Formula, System, Method, Remark, Quadrupole coupling C_Q of ⁷¹Ga [MHz]
amorphous InGaZnO4, "Ga atom (bonded to 4 O; 3.50 Å from the defect) at an O vacancy holding one H (charge -1; as H on metal; the missing O was bonded to 1 In, 2 Ga and 1 Zn; nearest metals Ga at 1.8 Å, Ga at 2.1 Å, In at 2.3 Å, Zn at 2.4 Å and In at 3.7 Å)", LAK on r2SCAN geometries, "such values missed their lab check; a learned potential made the glass; metals trap two of the electrons, and in HSE06 such forms are almost never as stable as charge +1; the sign means little, as η is near 1", 13.1